DFT results

MoAl₅ [P6₃22] was studied in r²SCAN, where its shear elastic modulus equals 106 GPa and its modulus of elasticity in tension equals 252 GPa.
RbMg(CO₃)F [P6̄2m] was studied in r²SCAN, where its crystallographic density Dx equals 3.40 g cm⁻³, its signed distance to the hull of all other phases (positive above) equals -12 meV per atom and its E_coh equals 5.23 eV per atom.
Within r²SCAN+rVV10, CaGa₂S₄ [Cccm] is found to have a crystallographic density Dx of 3.36 g cm⁻³, a signed distance to the hull of all other phases (positive above) of 19 meV per atom and an E_coh of 4.24 eV per atom.
Within HSE06, YNb2O5N [Pnma] is found to have a formation energy of -2.73 eV per atom.
TlGaSe₂ [I4/mcm] was studied in HSE06, where its calculated smallest direct gap equals 0.93 eV and its calculated E_gap with SO coupling equals 0.72 eV. Measurements on TlGaSe2 (C2/c) find a band gap of 1.93 eV (indirect).
a Hf₃CN₂(105) slab [Immm] was studied in r²SCAN, where its γ_surf equals 2.03 J m-2.
Within band alignment (HSE06, as a correction to r²SCAN+rVV10), a Na₂MgSiO₄(010) slab [Pc] (remark: about 0.4 eV more on a face of like energy) is found to have a HSE06 driving force for photocatalytic H₂ evolution at pH 7 of 3.15 eV.
KAuO [I4/mmm] was studied in r²SCAN, where its crystallographic density Dx equals 6.44 g cm⁻³, its signed distance to the hull of all other phases (positive above) equals -57 meV per atom and its E_coh equals 3.33 eV per atom.
Within r²SCAN, SrO₂ [I4/mmm] is found to have a shear elastic modulus of 49 GPa and a modulus of elasticity in tension of 124 GPa.
Within HSE06, CaTiTeO₆ [P312] is found to have a formation energy of -2.31 eV per atom.
RbTaO₃ [R3m] was studied in r²SCAN, where its magnetic moment equals 0.00 μ_B/atom.
ScZr₂In [I4/mmm] was studied in r²SCAN, where its max. atomic moment equals 0.26 Bohr magnetons, its net magnetization equals 0.00 T, its Fermi-level spin polarization magnitude equals 0.00 % and its FM stabilisation energy against the most favourable competing order equals -14 meV per magnetic atom.